First-principles data

| compound | symmetry | method | net magnetization [μ_B/atom] |
|---|---|---|---|
| In₆RbCs₂ | P4/mmm, #123 | r2SCAN meta-GGA | 0.00 |